Simulation summary

PBEsol predicts that CoAg in P3m1 has an electronic density of states near the Fermi level (within about 0.2 eV) of 0.556 states/eV per atom, a mean magnitude of the group velocity on the Fermi surface of 4.948 10⁵ m/s, a spin polarisation near the Fermi level of -46.72 % and a largest local magnetic moment (spin contribution) of 1.779 Bohr magnetons.